Computed values

r2SCAN+rVV10 run on Sr2Sn2As2P [C2/m] finished: stiffness matrix element C11 = 77.0 GPa, stiffness matrix element C12 = 34.6 GPa, stiffness matrix element C13 = 34.4 GPa, stiffness matrix element C22 = 91.5 GPa, stiffness matrix element C23 = 24.8 GPa, stiffness matrix element C33 = 64.5 GPa